First-principles data

B3LYP-D3(BJ) gives the MeNHGeMe3 precursor at a temperature of 200 °C a ΔE$_{rxn}$ on oxide of -0.66 eV.
B3LYP-D3(BJ) gives B(iPr)(SMe)2, 250 °C a ΔE$_{rxn}$ on oxide of -0.61 eV.
PySCF (B3LYP, small basis) predicts that SiH2Me(NMe2), 300 °C has a ΔE$_{rxn}$ on oxide of -0.61 eV, a log₁₀ S (selectivity for oxide) of 7.61 and a log10 of the coated area fraction on the slower surface of -7.13.
PySCF (B3LYP, small basis) gives TMSDMA at 380 °C a ΔE$_{rxn}$ on oxide of -0.76 eV, a log₁₀ S (selectivity for oxide) of 7.67 and a log10 of the coated area fraction on the slower surface of -7.18.
Our DFT code (PBE-D3) predicts that the H2Si(NMe2)2 precursor at a process temperature of 150 °C has a ΔE$_{rxn}$ on oxide of -0.59 eV, a log₁₀ S (selectivity for oxide) of 6.14 and a log10 of the coated area fraction on the slower surface of -5.65.
B3LYP-D3(BJ) predicts that GeF3(NMe2), 200 °C has a ΔE$_{rxn}$ on oxide of -0.21 eV.
PySCF (B3LYP, small basis) predicts that SiHF2(NHiPr), 450 °C has a ΔE$_{rxn}$ on oxide of -0.50 eV, a log₁₀ S (selectivity for oxide) of 1.90, a log10 of the exposure required for full coverage of the hole, in Pa·s of 5.69 and a log10 of the coated area fraction on the slower surface of -1.43.
B3LYP-D3(BJ) predicts that Ge(CH3)2(OCH3)2 (T = 450 °C) has a ΔE$_{rxn}$ on oxide of -0.27 eV.
PySCF (B3LYP, small basis) predicts that BCl3, 200 °C has a ΔE$_{rxn}$ on oxide of -0.56 eV, a log₁₀ S (selectivity for oxide) of -2.90 and a log10 of the exposure required for full coverage of the hole, in Pa·s of 3.21.
B3LYP-D3(BJ) predicts that BMeCl(OCH2CF3), 375 °C has a ΔE$_{rxn}$ on oxide of -0.57 eV.
B3LYP-D3(BJ) gives SiH2(NMe2)2, 100 °C a ΔE$_{rxn}$ on oxide of -0.69 eV.
B3LYP-D3(BJ) gives TMSDMA at 200 °C a ΔE$_{rxn}$ on oxide of -0.83 eV.
B3LYP-D3(BJ) predicts that 3DMAS at 100 °C has a ΔE$_{rxn}$ on oxide of -0.83 eV.
B3LYP-D3(BJ) gives (CH3)2Si[N(CH3)2]2 at T = 280 °C a ΔE$_{rxn}$ on oxide of -0.85 eV.
Our DFT code (PBE-D3) gives B(SCC(F)(F)F)3 (T = 350 °C) a ΔE$_{rxn}$ on oxide of -0.50 eV and a log₁₀ S (selectivity for oxide) of -0.95.
B3LYP-D3(BJ) gives BMe(SC(C)(C)C)(SC(C)C), 150 °C a ΔE$_{rxn}$ on oxide of -0.59 eV.
Our DFT code (PBE-D3) predicts that BMeCl2, 100 °C has a ΔE$_{rxn}$ on oxide of -0.52 eV, a log₁₀ S (selectivity for oxide) of -3.16 and a log10 of the exposure required for full coverage of the hole, in Pa·s of 1.62.
B3LYP-D3(BJ) gives Ge(iPr)Cl2(N(CCF)C(C)(C)C), 400 °C a ΔE$_{rxn}$ on oxide of -0.54 eV.
Our DFT code (PBE-D3) predicts that BMe(CF3)(SMe), 300 °C has a ΔE$_{rxn}$ on oxide of -0.36 eV, a log₁₀ S (selectivity for oxide) of -0.58, a log10 of the exposure required for full coverage of the hole, in Pa·s of 2.11 and a log10 of the coated area fraction on the slower surface of -0.20.